First-principles data

## Hg2Cd6S7Se (P3m1)
SCAN results
calculated smallest direct gap: 0.586 eV

## Li2SiO3 (Cmc21)
DFT-HSE06 results
calculated smallest direct gap: 7.534 eV